* reaction AlH2(N(CH3)3)* → AlH(N(CH3)3)* + H* on Al/Cu-terminated η2-CuAl(001) (axes b < c < a): optB88-vdW//rev-vdW-DF2 (remark: the same calculation in rev-vdW-DF2 missed its lab check) transition-state energy relative to the adsorbed reactant 0.70 eV
* amorphous oxide of In and Ga in the atomic ratio 1:2, O atom (bonded to 1 In and 2 Ga; 2.32 Å from the defect) at interstitial H (charge -1; as a hydroxyl; nearest metals Ga at 2.4 Å, Ga at 2.6 Å, In at 2.6 Å, Ga at 2.7 Å and In at 3.0 Å): r2SCAN (remark: not checked against measurements; a learned potential made the glass; metals trap two of the electrons, and in HSE06 such forms are almost never as stable as charge +1; without the cell's charged background, about 0.2 eV higher per unit of positive charge; with the core hole its sign may differ) initial-state O 1s core-level binding energy shift relative to the O average in the defect-free film -0.24 eV, initial-state O 1s core-level shift (CLS) from the same atom's binding energy in the pristine structure -0.19 eV
* breakdown of C2H5 already adsorbed on rhodium (100) into CH3* and CH2*: harmonic transition-state theory on RPBE//rev-vdW-DF2 log10(kf/s⁻¹) at 200 °C 2.1, log10(kf/s⁻¹) at 300 °C 4.0, log10(kf/s⁻¹) at 400 °C 5.4, 300 °C reverse rate constant per site at unit coverages, log10(k/s⁻¹) 4.6
* Si(100)-(2×1):H with one H bonded to each Si of every dimer, band of the rock of CH3 bonded to N (mixed with the rock of CH3 bonded to C; the lower in wavenumber of 2 such; 2 modes per cell) at the reacting site after the step Si-H* + Hf(NEtMe)4 → Si-NEtMe* + HfH(NEtMe)3, simulation cell of 1.2 nm²: r²SCAN+rVV10 (remark: not checked against measurements; the product may have lower forms) infrared intensity per cell for polarization perpendicular to the surface 2.2 km/mol